1. ordered Ge₀.₁Si₀.₉ [#82]: PET-OMat-S (machine-learned potential) bulk modulus 84 GPa
2. ordered Hf₀.₅Zr₀.₅SiS₄ [#119]: DFT-PBEsol bulk modulus 92 GPa
3. As₅O₉Rb₃ [#157]: MACE-MPA-0 (machine-learned potential) bulk modulus 14 GPa
4. simple cubic bismuth: WC bulk modulus 56 GPa [measured: Bi (R-3m): bulk modulus = 31.5 GPa (298 K, isothermal)]
5. AsCa₂H [#123]: DFT-PBEsol bulk modulus 46 GPa
6. W2ReO9 [Cmmm]: PET-OMAD-S (machine-learned potential) bulk modulus 182 GPa
7. Janus SSeSn [#156]: PBE+D3(BJ) bulk modulus 35 GPa
8. ordered Ta₀.₅Nb₀.₅Sb [#1], P1 ordering, 69% unlike pairs: PET-OMAD-S (machine-learned potential) bulk modulus 140 GPa
9. ordered Sn₀.₂₅Ge₀.₂₅Si₀.₅O₂ [#38]: SevenNet-0 (machine-learned potential) bulk modulus 240 GPa
10. ordered Zn₀.₇₅Cd₀.₂₅S₀.₇₅Se₀.₂₅ [#38]: DFT-PBE bulk modulus 60 GPa
11. cadmium selenide [#225]: MACE-MPA-0 (machine-learned potential) bulk modulus 57 GPa [measured: bulk modulus = 74 GPa (6-coordinate, high-pressure phase)]
12. tungsten phosphide [#187]: DFT (LDA) bulk modulus 266 GPa
13. VMo2N3 [P-6m2]: SevenNet-0 (machine-learned potential) bulk modulus 304 GPa
14. GaMg₂Ni₃ [#166]: SevenNet-l3i5 (machine-learned potential) bulk modulus 114 GPa
15. rock-salt hafnium carbide [#225]: DFT-PBE bulk modulus 239 GPa [measured: bulk modulus = 243 GPa (rock salt, single crystal, from measured single-crystal elastic constants)]
16. cadmium oxide [#194]: DFT-PBEsol bulk modulus 139 GPa [measured: CdO (Fm-3m): bulk modulus = 140 GPa]
17. CN₃Ti₄ [#47]: PET-MAD-S 1.6 (machine-learned potential) bulk modulus 252 GPa
18. MgSn3O4 [P4mm]: MACE-MPA-0+D3(BJ) (machine-learned potential) (remark: doubtful: the cell is unstable against strain in DFT) bulk modulus 48 GPa
19. zinc-blende SiGe [F-43m]: LAK bulk modulus 81 GPa
20. ordered Ga₀.₅Al₀.₅As [#156]: DFT-r2SCAN bulk modulus 74 GPa
21. fluorite-type tin dioxide: MACE-MPA-0 (machine-learned potential) bulk modulus 224 GPa [measured: SnO2 (rutile, P42/mnm): bulk modulus = 212.31 GPa (298 K, adiabatic, Hill average from single-crystal constants, ultrasonic pulse)]
22. AlAsIn₂Sb₂ [#119]: DFT-PBEsol bulk modulus 50 GPa
23. ordered In₀.₅Ga₀.₅Se [#186]: PET-OMat-S+D3(BJ) (machine-learned potential) bulk modulus 30 GPa
24. HfMoN₂ [#187]: PET-OMAD-S (machine-learned potential) bulk modulus 240 GPa